Simulation summary

| Crystal | System | Theory | Remark | Result |
|---|---|---|---|---|
| RhCl(PF3)2* + BH2* → Rh(PF3)2* + BH2Cl* on Rh(211) | - | harmonic transition-state theory on r2SCAN+rVV10//rev-vdW-DF2 | the same calculation in rev-vdW-DF2 missed its lab check on barriers; a bond is so stretched that an adsorbate may be little more than its pieces; the barrier may be far too high, as the path may not begin at the reactant's lowest pose; the path may not begin at the reactant's pose; no saddle, as the path falls straight to the products; the slab's lower magnetic state isn't used | log10(k_f/s⁻¹) at 200 °C, per site at unit coverages 2.3; log10(k_f/s⁻¹) at 300 °C, per site at unit coverages 3.9; log10(k_f/s⁻¹) at 400 °C, per site at unit coverages 5.1 |
| the reaction MoO2(acac)2* → MoO2(acac)* + acac* on Mo(110) precovered with 14.3 Zn per nm² | 1.75 nm² cell, acac: acetylacetonate | harmonic transition-state theory on optB88-vdW//rev-vdW-DF2 | the same calculation in rev-vdW-DF2 missed its lab check on clean surfaces' barriers; DFT didn't follow the whole path; may be too fast, as any rise to the separated fragments isn't counted | log₁₀ of the forward rate constant k_f (s⁻¹) at 200 °C 2.8; log₁₀ of the forward rate constant k_f (s⁻¹) at 300 °C 4.7; log₁₀ of the forward rate constant k_f (s⁻¹) at 400 °C 6.0; log10 of the fraction of gas-phase collisions with the surface that lead to reaction at 300 °C 0.0 |
| reaction AlH2(acac)* → AlH(acac)* + H* on Al/Ru-terminated RuAl(110) | acac: acetylacetonate | harmonic transition-state theory on optB88-vdW//rev-vdW-DF2 | the same calculation in rev-vdW-DF2 missed its lab check on barriers | log₁₀ of the forward rate constant k_f (s⁻¹) at 200 °C 12.0; log₁₀ of the forward rate constant k_f (s⁻¹) at 300 °C 12.2; log₁₀ of the forward rate constant k_f (s⁻¹) at 400 °C 12.4; log10 of the fraction of gas-phase collisions with the surface that lead to reaction at 300 °C 0.0 |
| the reaction (CH3)3CNH2* → CH3C(CH2)(CH3)NH2* + H* on Ru(0001) precovered with 2.5 acac per nm² | 1.59 nm² cell, acac: acetylacetonate | harmonic transition-state theory on rev-vdW-DF2 | this method missed its lab check on clean surfaces' barriers; may be too fast, as any rise to the separated fragments isn't counted | log₁₀ of the forward rate constant k_f (s⁻¹) at 200 °C 8.8; log₁₀ of the forward rate constant k_f (s⁻¹) at 300 °C 9.4; log₁₀ of the forward rate constant k_f (s⁻¹) at 400 °C 9.9 |
| the reaction cyclo[CCCHCH(O)CHCH]* → cyclo[CCCHCCH(O)CH]* + H* on Ir(100) | - | harmonic transition-state theory on RPBE//rev-vdW-DF2 | - | log₁₀ of the forward rate constant k_f (s⁻¹) at 200 °C -0.9; log₁₀ of the forward rate constant k_f (s⁻¹) at 300 °C 1.6; log₁₀ of the forward rate constant k_f (s⁻¹) at 400 °C 3.4; log₁₀(k_−1/s⁻¹), reverse step, per site with θ = 1 for each reacting adsorbate, T = 300 °C 9.1 |
| Cl atom transfer from adsorbed AlH3Cl to the Al-terminated NiAl(100) surface, leaving AlH3* | - | harmonic transition-state theory on optB88-vdW//rev-vdW-DF2 | the same calculation in rev-vdW-DF2 missed its lab check on barriers | log₁₀ of the forward rate constant k_f (s⁻¹) at 200 °C 9.6; log₁₀ of the forward rate constant k_f (s⁻¹) at 300 °C 10.2; log₁₀ of the forward rate constant k_f (s⁻¹) at 400 °C 10.5; log₁₀(k_−1/s⁻¹), reverse step, per site with θ = 1 for each reacting adsorbate, T = 300 °C 9.1 |